Simulation summary

Within r2SCAN+rVV10, a bilayer of MoSiGeN4 (N-Si-N-Mo-N-Ge-N from the bottom) sliding from AbBcBbA BaAcAaB to AbBcBbA CbBaBbC stacking (sites lettered from the bottom, anions in capitals) is found to have a lattice constant (fixed at the lone layer's) of 2.942 Å.
Within binary-encounter-Bethe (BEB) theory on G0W0 levels//ωB97X-D3(BJ), gaseous LuS (name: lutetium monosulfide) (remark: not checked against measurements) is found to have an electron-impact ionization rate coefficient (Maxwellian electrons, kT = 2 eV) of 1.5e-15 m³/s, an electron-impact ionization rate coefficient (Maxwellian electrons, kT = 3 eV) of 7.6e-15 m³/s, an electron-impact ionization rate coefficient (Maxwellian electrons, kT = 5 eV) of 3.2e-14 m³/s and an electron-impact ionization rate coefficient (Maxwellian electrons, kT = 10 eV) of 1.1e-13 m³/s.
the gas-phase dissociation CoCp(CO)(CNMe)⁺ → Co(CO)(CNMe)⁺ + Cp (CNMe: methyl isocyanide) was studied in ωB97M-V//ωB97X-D3(BJ) (remark: not checked against measurements; the double hybrid and the other functionals disagree), where its dissociation energy at 0 K equals 2.88 eV.
Al(CH3CH(CH2)CH3)3 adsorbed on Al/Cu-terminated θ-CuAl2(101) was studied in detailed balance with unit sticking on optB88-vdW//rev-vdW-DF2 (remark: the same calculation in rev-vdW-DF2 missed its lab check on binding energies; some starts fell apart, so it may be short-lived), where its log10 of the desorption rate constant in s⁻¹ (200 °C) equals 4.4, its log10 of the desorption rate constant in s⁻¹ (300 °C) equals 6.7 and its log10 of the desorption rate constant in s⁻¹ (400 °C) equals 8.3.
A Ga atom (bonded to 4 O; to 5 O without the defect; 3.77 Å from the defect) at interstitial H (charge -1; as H on metal; nearest metals Zn at 1.7 Å, In at 2.0 Å, Ga at 3.0 Å, In at 3.3 Å and Zn at 3.4 Å) in a-In–Ga–Zn–O with cation ratio In:Ga:Zn = 3:2:1 was studied in r²SCAN (remark: such values missed their lab check; a learned potential made the glass; usually not the lowest form at this charge; includes a lasting rearrangement of the glass), where its quadrupole coupling C_Q of ⁷¹Ga equals 14.0 MHz and its field-gradient asymmetry η equals 0.88.
The band of the O-H stretch of hydrogen-bonded OH bonded to Si (one mode per cell) at the reacting site after the step O-MoOCl3* + NH3 → O-MoOCl2(NH2)* + HCl (earlier: MoOCl4 binds at O-H and loses Cl as HCl) on (101) surface of α-cristobalite SiO2 with 4.9 Q³ silanols/nm² (cell area 1.6 nm²) was studied in r2SCAN+rVV10 (remark: not checked against measurements; the product may have lower forms), where its infrared intensity (per cell, field normal to the surface) equals 300 km/mol.
Within r²SCAN, NbN (niobium nitride) (Fm-3m, #225) (shear plane (110), shear direction [1-10], constant isotropic confining pressure 4 GPa, all other stresses relaxed, stress and strain zeroed after pressurization) (remark: in r2SCAN the structure is unstable, or nearly so, even before it's strained) is found to have a shortest Nb-N distance (among the unstrained crystal's neighbours, at the highest stress) of 2.09 Å and a longest Nb-N distance (among the unstrained crystal's neighbours, at the highest stress) of 2.46 Å.
Within HISS, a Si monovacancy near the interface between Si2N2O and Si(001) (3.5 Å inside the Si as measured from interface 1, site with 4 bonds to Si, EF = 0 (VBM of Si), relative to elemental Si) (remark: one site in one model; a nearby site is lower; a lower state of another sort isn't counted; a broken-symmetry spin state; not checked against measurements) is found to have a formation energy (charge +2) of 4.46 eV and a formation energy (charge -1) of 5.48 eV.
An ordered monolayer of the thiol C12H23F3S (R-SH → RS* + ½ H2, R = 12,12,12-trifluorododecyl) on bare Rh(111) was studied in BEEF-vdW on rev-vdW-DF2 geometries (remark: this kind of calculation missed its lab check), where its packing density with the lowest energy per molecule (out of 3.22, 4.02 and 4.6) equals 4.02 molecules/nm².
TiCpCl3 adsorbed on Si-terminated C54-TiSi2(111) precovered with 5.1 I per nm² (surface cell area 1.36 nm²) was studied in optB88-vdW//rev-vdW-DF2 (remark: the same calculation in rev-vdW-DF2 missed its lab check on clean surfaces), where its adsorption energy (negative if bound) equals -0.75 eV and its change in adsorption energy from the clean surface (positive if weaker) equals -0.04 eV.
Within LAK on r2SCAN geometries, an O atom (bonded to 3 Ga; 2.76 Å from the defect) at an O vacancy holding two H (charge 0; as two H on metals; the missing O was bonded to 3 Ga; nearest metals Ga at 1.9 Å, Ga at 2.2 Å, Ga at 2.6 Å, Ga at 2.7 Å and Ga at 2.9 Å) in amorphous Ga2O3 (remark: such values missed their lab check; a learned potential made the glass) is found to have a quadrupole coupling C_Q of ¹⁷O of 4.98 MHz.
an isolated In adatom on single-layer MoSe2 was studied in r2SCAN+rVV10 (remark: this method missed its lab check on metal adatoms), where its adsorption energy from the free atom (negative if bound) equals -1.192 eV.
A Si atom (in C2H6ClSi; bonded to 2 C and Cl, and to O of the surface) of reacted SiMe2Cl2 (split into C2H6ClSi (on Ir and O) and Cl (on Ir)) on (111) surface of iridium with 25% of its fcc hollows occupied by oxygen in a 2×2 superstructure (coverage = 0.98/nm2) was studied in RPBE ΔSCF on r2SCAN+rVV10 geometries (remark: its lab check passed, but had no case like this; other products may be lower), where its core-level Si 2p3/2 binding energy (from the Fermi level, calibrated to one measured line) equals 100.66 eV.
The reaction PH2C(CH3)3(g) → PHC(CH3)3* + H* (dissociative adsorption; PHC(CH3)3 goes to the Ge rest atom and H to the Ge adatom) at an adatom and the nearest rest atom (bare Ge and bare Ge) on clean Ge(111)-(2×2) with adatoms (1.66 nm² surface cell) was studied in RPBE//r2SCAN+rVV10 (remark: r2SCAN+rVV10 missed its lab check on barriers), where its activation barrier (from the adsorbed state) equals 0.50 eV, its transition-state energy (relative to the separated reactants) equals 0.69 eV, its reverse barrier equals 0.66 eV and its overall barrier (largest rise from any state to a later one) equals 0.69 eV.
Within PBEsol on r2SCAN geometries, an extra Co atom in borophosphosilicate glass with three B and two P to 14 Si (charge +2, Fermi level at mid-gap, mean over cells' lowest sites) (remark: not checked against measurements; the glass is a bond-switching model) is found to have a solution energy (against bulk Co) of 3.99 eV and a solution energy (against a free Co atom) of -1.83 eV.
Within LAK on r2SCAN geometries, an O atom (bonded to 4 Zn; 3.19 Å from the defect) at an O vacancy (charge +2; the missing O was bonded to 4 Zn; nearest metals Zn at 2.3 Å, Zn at 2.4 Å, Zn at 2.6 Å, Zn at 3.3 Å and Zn at 3.4 Å) in amorphous Ga-Zn-O with Ga:Zn = 1:5 (remark: such values missed their lab check; a learned potential made the glass) is found to have a quadrupole coupling C_Q of ¹⁷O of -3.13 MHz.
Within harmonic transition-state theory on r2SCAN+rVV10//rev-vdW-DF2, Al(CH3)3* → Al(CH3)2* + CH3* on D0₂₃ ZrAl3(110) (Al-terminated) (remark: the same calculation in rev-vdW-DF2 missed its lab check on barriers; it probably has a faster way to split; further bonds break past the saddle) is found to have a log10 of the forward rate constant in s⁻¹ (200 °C) of 12.3, a log10 of the forward rate constant in s⁻¹ (300 °C) of 12.4, a log10 of the forward rate constant in s⁻¹ (400 °C) of 12.5, a log10 of the backward rate constant in s⁻¹ (300 °C, per site at unit coverages) of 12.3 and a log10 of the reaction probability per collision from the gas (300 °C) of 0.0.
Within binary-encounter-Bethe (BEB) theory on G0W0 levels//ωB97X-D3(BJ), gaseous SnCl3(NH2) (name: amidotrichlorotin) (remark: not checked against measurements) is found to have an electron energy at the peak of the ionization cross section of 68 eV.
Within HSE06-D3(BJ)//r2SCAN+rVV10, the reaction GeH3SiH3(g) + H* → GeH3* + SiH4(g) (exchange with a surface group; the molecule's Ge atom gives one of its own H atoms to the leaving group, and takes the surface's) at a surface Si atom on Si(111):H (1.15 nm² supercell) (remark: its k-points omit Γ, so the gap may be too wide) is found to have a theoretical gap of the thin slab with its surface states (before the step) of 1.68 eV, a highest occupied level of the slab (before the step, relative to vacuum) of -5.24 eV, a lowest unoccupied level of the slab (before the step, relative to vacuum) of -3.56 eV, a theoretical gap of the thin slab with its surface states (after the step, with any gaseous product gone) of 1.68 eV, a highest occupied level of the slab (after the step, with any gaseous product gone, relative to vacuum) of -5.26 eV and a lowest unoccupied level of the slab (after the step, with any gaseous product gone, relative to vacuum) of -3.58 eV.
Within HSE06, a lanthanum–phosphorus defect pair (La(Hf)–P(Si)) in HfSiO4 (hafnium silicate) (I41/amd, #141) (charge -1, spin 1/2, about C1 symmetry, nucleus: Si with 4 O at 1.62 to 1.63 Å, 3.29 Å from the atom with the most spin) (remark: this charge is never the stable one; the isotropic part lacks core polarization) is found to have an isotropic ²⁹Si hyperfine coupling a of 2.32 MHz and an axial ²⁹Si hyperfine coupling b (A∥ = a + 2b) of -0.67 MHz.
Within RPBE//rev-vdW-DF2, the reaction SiCl2(CH3)2* → SiCl2CH3* + CH3* on Ni(111) (remark: only an estimate, as no saddle converged; further bonds break past the saddle) is found to have an energy of the transition state relative to the gas-phase reactant of 1.79 eV.
The nearest metal to an H on metal at interstitial H (charge -1) in amorphous In-Ga-O with In:Ga = 3:1 was studied in HSE06 ΔSCF on r2SCAN geometries (remark: not checked against measurements; a learned potential made the glass; without the cell's charged background, about 0.2 eV higher per unit of positive charge; some sites may ionize in a larger cell; some sites aren't minima in HSE06; some sites include a lasting rearrangement of the glass; most sites probably have a lower form), where its core-level In 3d binding-energy shift (relative to its element's mean in the defect-free film, mean over 26 sites where that is In) equals -0.23 eV, its core-level In 3d binding-energy shift (relative to its element's mean in the defect-free film, lowest of 26 sites where that is In) equals -0.68 eV, its core-level In 3d binding-energy shift (relative to its element's mean in the defect-free film, highest of 26 sites where that is In) equals 0.23 eV, its core-level In 3d binding-energy shift (relative to its element's mean in the defect-free film, mean over the 10 sites where it's bonded to 4 O and 1 H) equals -0.02 eV and its core-level In 3d binding-energy shift (relative to its element's mean in the defect-free film, mean over the 14 sites where it's bonded to 5 O and 1 H) equals -0.39 eV.
Within HSE06, Ag on Y's site in YAG (Y3Al5O12) (Ia-3d) (remark: less sure for a partly filled d or f shell; a charge may not be stable; the carriers may be the host's own; the host's gap may be too narrow) is found to have a transition level above valence band (+2/+1) of 0.43 eV and a transition level below conduction band (+2/+1) of 5.86 eV.
Within rev-vdW-DF2, the reaction SiHC(CH3)(NCH3)2* → Me-amd* + SiH* on Ni/Si-terminated NiSi(010) (axes b < a < c) (Me-amd: N,N'-dimethylacetamidinate) (remark: not checked against measurements) is found to have a reaction energy (each species adsorbed separately) of -1.00 eV.